DFT results

Compound & Space group & System & Functional & Result \\
\hline
SrAl2S4 & C222, no. 21 & - & r2SCAN+rVV10 & density 2.74 g/cm³; cohesive energy (E_coh) 4.72 eV per atom \\
BaLaS2 & R-3m, no. 166 & - & DFT (PBE) & total magnetic moment per atom 0.00 μB per atom \\
CsBaBiF6 & P21/m & - & PET-MAD, harmonic (on a structure that the potential relaxed and DFT didn't) & wavenumber of the lowest-lying q = 0 optical phonon computed with an ML potential (negative for an unstable mode) 38 1/cm; maximum phonon frequency at Γ from a machine-learned interatomic potential (no NAC) 444 1/cm; MLIP-predicted frequency of the softest cell-doubling mode (negative for an unstable mode) 9 1/cm; MLIP minimum phonon frequency ω_min (negative if imaginary, otherwise 0) 0 1/cm; maximum phonon frequency (machine-learning potential) 457 1/cm; average vibrational frequency calculated with a machine-learned force field 176 1/cm \\
Sr3Pd2As2(001) & Immm, no. 71 & - & RPBE & E_ads(O) from RPBE -0.61 eV \\
Si: the Si(001) surface with 1 B, 1 P and 1 H added, and 1 Si removed, structure f967ba & - & - & our DFT code (PBEsol) & energy change from the start 0.51 eV \\
ThIrIn & P-62m, no. 189 & - & r2SCAN meta-GGA & density 13.14 g/cm³; decomposition energy (negative if stable) -70 meV/atom; cohesive energy (E_coh) 6.03 eV per atom; total density of states (TDOS) at E_F 0.60 per eV per atom \\
La2SbI2 & R-3m, no. 166 & - & rev-vdW-DF2 & enthalpy of formation -1.43 eV per atom \\
GaP incorporating 40% AlP and 10^19.3 zinc atoms per cm³, grown at 720 °C with anion share 0.9 under a hydrogen pressure of 10^−1 bar and subsequently heat-treated at 550 °C & - & - & VASP (PBEsol with hybrid band edges) & log10 of the free hole concentration p in cm⁻³ 17.32; log10 of the compensating charge concentration in cm⁻³ 19.21; solute supersaturation Δμ 0.302 eV \\
Li3AgCl4 & Cmmm, no. 65 & - & r2SCAN meta-GGA & enthalpy of formation -1.69 eV per atom \\
PbCuI3 & R3m & - & r2SCAN+rVV10 & total magnetic moment per atom 0.00 μB per atom \\
ThRu & Pm-3m & (100) surface, another cut & r2SCAN+rVV10 & E_surf 1.83 J m⁻² \\
T′-La2PdO4 & - & - & r2SCAN meta-GGA & total magnetic moment per atom 0.00 μB per atom \\
PbTa2O6 & C2/c, no. 15 & - & r2SCAN meta-GGA & density 9.32 g/cm³; decomposition energy (negative if stable) 7 meV/atom; cohesive energy (E_coh) 6.74 eV per atom \\
Ba2CaF6 & P2_1/c, no. 14 & - & r2SCAN+rVV10 & calculated smallest valence-to-conduction band separation at the same k-point 7.69 eV \\
BaSrLaCu2O6 & I4mm, no. 107 & spin-unpolarized & r2SCAN meta-GGA & enthalpy of formation -2.21 eV per atom \\
3C-SiC:NV⁻ (1% C-13, 3.5% Si-29) at an applied strain of (+1, +1, 0)% & - & - & VASP (PBE) and PyCCE & isotropic hyperfine coupling of ¹³C at C1 38.2 MHz; nuclear spin memories per defect 0.432; T2* (Ramsey) 2.78 µs \\